* Cs2Cu2TiSe4 (P42/mcm), at 300 K: r²SCAN+rVV10 lattice thermal conductivity κL of an individual 100 nm crystallite along the a axis 1.6 W m-1 K-1, lattice thermal conductivity along the b axis within a single 100 nm grain 1.6 W m-1 K-1, lattice contribution to the thermal conductivity along c within one grain of size 100 nm 1.0 W m-1 K-1